With RPBE//rev-vdW-DF2, we obtain for PF3 adsorbed on Rh(111) precovered with 4.0 I per nm² (1.01 nm² cell) (remark: the same calculation in rev-vdW-DF2 missed its lab check on clean surfaces) an energy of adsorption (negative = exothermic) of -0.87 eV and an adsorption energy relative to that on the clean surface (positive = destabilized) of 0.33 eV.
With r2SCAN+rVV10, we obtain for clean p(2×2) Si(100) with tilted (buckled) surface dimers and adsorbed CO (molecular adsorbate, areal density 0.85 nm⁻²) (remark: this method missed its lab check) an adsorption energy, defined as E(adsorbate/surface) − E(surface) − E(free adsorbate) of -1.06 eV.
Calculations on SiMe2Cl2 adsorbed on bare anatase TiO2(101) (molecular adsorbate, areal density 0.86 nm⁻²) with HSE06-D3//r2SCAN+rVV10 (remark: not checked against measurements; at best metastable, as a reacted form is lower in r2SCAN+rVV10) yield an adsorption energy, defined as E(adsorbate/surface) − E(surface) − E(free adsorbate) of -0.98 eV.
Calculations on atomic F adsorbed on bare Cu(100) (coverage 0.99 per nm²) with RPA@PBEsol//r2SCAN+rVV10 (remark: not checked against measurements) yield an adsorption energy, defined as E(adsorbate/surface) − E(surface) − E(free adsorbate) of -3.55 eV.
Calculations on AlBr* on Mo(321) with optB88-vdW//rev-vdW-DF2 (remark: the same calculation in rev-vdW-DF2 missed its lab check; some starts fell apart, so it may be short-lived) yield an energy of adsorption (negative = exothermic) of -3.66 eV and a reaction energy of formation from solid aluminum, gaseous HBr and gaseous H<sub>2</sub> of -3.46 eV.
With rev-vdW-DF2, we obtain for Br(ads) on bare TiN(100), atomic adsorption (adsorbate loading of 0.86 per nm²) (remark: the same calculation in r2SCAN+rVV10 missed its lab check) an adsorption energy, defined as E(adsorbate/surface) − E(surface) − E(free adsorbate) of -3.49 eV and an energy of adsorption from half an isolated Br<sub>2</sub> molecule of -2.25 eV.
Calculations on Hf(OEt)4 adsorbed on dried amorphous SiO2, with strained, exposed Si and 1.4 free OH per nm² (molecular adsorbate, areal density 0.34 nm⁻²) with r2SCAN+rVV10 (remark: this method missed its lab check; one small patch, and a learned potential made the glass; counts from the monomer, though the vapour can be largely dimers; the surface is metastable, as it has a lower form; at best metastable, as a reacted form is lower in r2SCAN+rVV10) yield an adsorption energy, defined as E(adsorbate/surface) − E(surface) − E(free adsorbate) of -3.39 eV.
Calculations on WOI3 adsorbed on Si-terminated tetragonal WSi2(112) with RPBE//rev-vdW-DF2 (remark: the same calculation in rev-vdW-DF2 missed its lab check; the surface itself rearranges; some starts fell apart, so it may be short-lived) yield an energy of adsorption (negative = exothermic) of -1.83 eV and a formation energy referenced to solid W and gas-phase HI, H<sub>2</sub>O and H<sub>2</sub> of -2.45 eV.
Calculations on SiI<sub>3</sub>OC(CH<sub>3</sub>)(CHC(CH<sub>3</sub>)(O)) adsorbed on the Si termination of IrSi(011) (unit cell with b < a < c) with RPBE//rev-vdW-DF2 (remark: the same calculation in rev-vdW-DF2 missed its lab check; a lower, chelated state may have been missed) yield an energy of adsorption (negative = exothermic) of -0.40 eV and a formation energy w.r.t. CH<sub>4</sub>(g), H<sub>2</sub>O(g), SiH<sub>4</sub>(g), HI(g) and H<sub>2</sub>(g) of 4.03 eV.
With optB88-vdW//rev-vdW-DF2, we obtain for Cu(acac)2 adsorbed on Al-terminated θ-CuAl2(001) precovered with 10.9 O per nm² (1.83 nm² cell, acac: acetylacetonate) (remark: the same calculation in rev-vdW-DF2 missed its lab check on clean surfaces; the surface itself rearranges; the layer rearranges into a lower form than its reference; an adsorbed state may be short-lived; it may split as it lands) an energy of adsorption (negative = exothermic) of -4.69 eV.
Calculations on AlHBr2 adsorbed on W(110) with r2SCAN+rVV10//rev-vdW-DF2 (remark: the same calculation in rev-vdW-DF2 missed its lab check; some starts fell apart, so it may be short-lived) yield an energy of adsorption (negative = exothermic) of -3.37 eV and a reaction energy of formation from solid aluminum, gaseous HBr and gaseous H<sub>2</sub> of -5.04 eV.
With vdW-DF2, we obtain for SiMe3(OMe) adsorbed on Ir(111), with a quarter layer of O in fcc hollows (2×2) (molecular adsorbate, areal density 0.98 nm⁻²) (remark: not checked against measurements; a bond of the surface opens) an adsorption energy, defined as E(adsorbate/surface) − E(surface) − E(free adsorbate) of -0.27 eV.
Calculations on MeOH adsorbed on hydroxylated monoclinic ZrO2(-111), with 4.5 bridging OH per nm² (molecular adsorbate, areal density 0.75 nm⁻²) with ωB97M-V//r2SCAN+rVV10 (remark: not checked against measurements; a bond of the surface opens) yield an adsorption energy, defined as E(adsorbate/surface) − E(surface) − E(free adsorbate) of -1.31 eV.
Calculations on SiO* on Al/Ir-terminated IrAl(110) with rev-vdW-DF2 (remark: this method missed its lab check; a pose that displaces a surface atom is lower) yield an energy of adsorption (negative = exothermic) of -2.78 eV and an E<sub>f</sub> [H<sub>2</sub>O(g)/SiH<sub>4</sub>(g)/H<sub>2</sub>(g) reference] of -1.47 eV.
Calculations on Br adatom on amorphous HfO<sub>2</sub> with 6.7 OH/nm² (adsorbate loading of 0.84 per nm²) with RPBE-D3//r2SCAN+rVV10 (remark: not checked against measurements; the gap nearly closes, so it's sensitive to the cell and method; one small patch, and a learned potential made the glass) yield an adsorption energy, defined as E(adsorbate/surface) − E(surface) − E(free adsorbate) of -0.90 eV and an energy of adsorption from half an isolated Br<sub>2</sub> molecule of 0.22 eV.
With HSE06-D3//r2SCAN+rVV10, we obtain for Ti(NMe2)4 adsorbed on bare MgO(100) (molecular adsorbate, areal density 0.71 nm⁻²) (remark: not checked against measurements) an adsorption energy, defined as E(adsorbate/surface) − E(surface) − E(free adsorbate) of -1.65 eV.
Calculations on HBr on a Ge(100)-(2×1) slab whose dimer atoms each carry one Cl (molecular adsorbate, areal density 0.78 nm⁻²) with ωB97M-V//r2SCAN+rVV10 (remark: not checked against measurements) yield an adsorption energy, defined as E(adsorbate/surface) − E(surface) − E(free adsorbate) of -0.17 eV.
With r2SCAN+rVV10, we obtain for Pt(MeCp)Me3 adsorbed on bare Co(0001) (molecular adsorbate, areal density 1.19 nm⁻²) (remark: this method missed its lab check; at best metastable, as a reacted form is lower in r2SCAN+rVV10) an adsorption energy, defined as E(adsorbate/surface) − E(surface) − E(free adsorbate) of -1.14 eV.
With RPBE-D3//r2SCAN+rVV10, we obtain for Si0.5Ge0.5(100) with OH on each dimer's Si and H on its Ge, on alternate sides of the row, with adsorbed AlCl3 (0.82 intact molecules per nm²) (remark: not checked against measurements; one random arrangement of the alloy; counts from the monomer, though the vapour can be largely dimers) an adsorption energy, defined as E(adsorbate/surface) − E(surface) − E(free adsorbate) of -1.62 eV.
Calculations on atomic H adsorbed on bare C54-TiSi2(001) (adsorbate loading of 0.64 per nm²) with RPBE (remark: not checked against measurements; the thin slab distorts; the surface is metastable, as it has a lower form) yield an adsorption energy, defined as E(adsorbate/surface) − E(surface) − E(free adsorbate) of -2.38 eV and an energy of adsorption from half an isolated H<sub>2</sub> molecule of -0.10 eV.
With r2SCAN+rVV10//rev-vdW-DF2, we obtain for Ru(C6H6)(chd) adsorbed on Ru(10-15) precovered with 11.8 H per nm² (1.69 nm² cell, chd: 1,3-cyclohexadiene) (remark: the same calculation in rev-vdW-DF2 missed its lab check on clean surfaces) an energy of adsorption (negative = exothermic) of -3.16 eV.
With RPBE-D3//r2SCAN+rVV10, we obtain for HfF4 adsorbed on diamond(100)-(2×1), with one H on each dimer atom (coverage 0.99 per nm², intact) (remark: not checked against measurements) an adsorption energy, defined as E(adsorbate/surface) − E(surface) − E(free adsorbate) of -0.28 eV.
With HSE06-D3//r2SCAN+rVV10, we obtain for ZnEt2 adsorbed on hydroxylated wurtzite ZnO(0001), with 5.6 bridging OH per nm² (molecular adsorbate, areal density 0.92 nm⁻²) (remark: not checked against measurements; the slab has an unscreened polarization field; at best metastable, as a reacted form is lower in r2SCAN+rVV10; a bond of the surface opens) an adsorption energy, defined as E(adsorbate/surface) − E(surface) − E(free adsorbate) of -1.61 eV.
Calculations on H<sub>2</sub>O adsorbed on the clean Re(0001) surface (molecular adsorbate, areal density 0.95 nm⁻²) with r2SCAN+rVV10 (remark: this method missed its lab check) yield an adsorption energy, defined as E(adsorbate/surface) − E(surface) − E(free adsorbate) of -0.71 eV.
With RPBE-D3//r2SCAN+rVV10, we obtain for bis(1-dimethylamino-2-propoxo)copper adsorbed on hydroxylated α-Al2O3(0001), with 15.3 bridging OH per nm² (molecular adsorbate, areal density 0.73 nm⁻²) (remark: not checked against measurements) an adsorption energy, defined as E(adsorbate/surface) − E(surface) − E(free adsorbate) of -1.55 eV.
With rev-vdW-DF2//r2SCAN+rVV10, we obtain for the H<sub>2</sub>S adsorption complex on an isolated two-dimensional MoS<sub>2</sub> single layer (molecular adsorbate, areal density 0.72 nm⁻²) (remark: not checked against measurements) an adsorption energy, defined as E(adsorbate/surface) − E(surface) − E(free adsorbate) of -0.17 eV.
With rev-vdW-DF2, we obtain for Al(CH<sub>3</sub>)<sub>3</sub> adsorbed on an aluminum-terminated RuAl(100) slab precovered with 22.3 ruthenium atoms per nm² (simulation cell of 1.07 nm² in the surface plane) (remark: this method missed its lab check on clean surfaces; the program warned about an electronic state; an adsorbed state may be short-lived; it may split as it lands; the layer is metastable) an energy of adsorption (negative = exothermic) of -3.68 eV and an adsorption energy relative to that on the clean surface (positive = destabilized) of -2.19 eV.
With rev-vdW-DF2, we obtain for SiClI3 adsorbed on Si-terminated CoSi2(111) (remark: this method missed its lab check) an energy of adsorption (negative = exothermic) of -0.69 eV and a reaction energy of formation from gaseous HCl, SiH<sub>4</sub>, HI and H<sub>2</sub> of -3.45 eV.